Simulation summary

At the PBE level, Ag substituting for Zn (site 1 of 2) in Zn2HfSnO6 in R3 (1 in 8) shows a lattice constant a of 5.365 Å, a lattice constant c of 14.42 Å, a ⟨d⟩ from the doped site to its 3 NNs of 2.233 Å and a relative change in mean atomic volume of 1.014 %.
At the r²SCAN level, Zn substituting for Ga in InGaSe3 in R32 (1 in 6) shows a lattice constant a of 6.720 Å, a lattice constant c of 18.18 Å, a ⟨d⟩ from the doped site to its 6 NNs of 2.674 Å and a relative change in mean atomic volume of 0.057 %.
According to PBEsol, Se substituting for P (Se(P)) (next to 3 Al and 1 Ga) in ordered Ga0.5Al0.5P in P3m1, No. 156 (doped with 5.56% selenium) has a lattice constant a of 3.865 Å, a lattice constant c of 6.341 Å, a ⟨d⟩ from the doped site to its 4 NNs of 2.522 Å and a relative change in mean atomic volume of 1.026 %.
At the PBEsol level, fcc La shows a lattice constant a of 5.127 Å, a mass density of 6.846 g/cm3, an average nearest-neighbour interatomic distance of 3.625 Å and an average distance d_avg from La to the 12 nearest atoms of 3.625 Å. Measurements on it find a = 5.305 Å (fcc, polycrystal, 293 K, X-ray diffraction) and a density of 6.19 g/cm³ (β, fcc).